First-principles data

Compound, Symmetry, Case, Theory, Remark, ¹⁷⁷Hf Fermi contact hyperfine interaction [MHz], ¹⁷⁷Hf anisotropic hyperfine parameter b (A∥ = a + 2b) [MHz]
HfO2, Pca21, "Ti on Hf's site, charge -2, spin 1, about C1 symmetry, nucleus: Hf with 7 O at 2.04 to 2.23 Å, 3.88 Å from the atom with the most spin", r2SCAN on HSE06 geometries, hardly checked against measurements for such a metal; the electron may be partly the host's own; the isotropic part lacks core polarization, 2.17, 0.12